Calculated properties

| Formula | Space group | System | Functional | Result |
|---|---|---|---|---|
| Hg4ZnSeTe4 | I-4 | - | HSE06 | calculated maximum bandgap in the neighbourhood of the Fermi energy 0.282 eV; calculated highest occupied to lowest unoccupied eigenvalue gap 0.282 eV |
| tribarium silicate (Ba3SiO5) | I4/mcm | substitutional Mg on the Si site, 1 in 4 | GGA-PBEsol | total spin moment per cell 2 Bohr magnetons; largest on-site spin moment 0.290 Bohr magnetons |
| NiCu5In2 | P4/mmm | neutral O at an interstitial site, 32-atom cell | LDA | near-Fermi-level density of states (DOS, window half-width ≈ 0.4 eV) 0.370 states/eV per atom |
| CoPdNi2 | P4/mmm | (110) surface, 5.4 Å film | GGA-PBEsol | near-Fermi-level density of states (DOS, window half-width ≈ 0.2 eV) 1.425 states/eV per atom; spin polarization near the Fermi level -75.41 %; largest on-site spin moment 1.944 Bohr magnetons |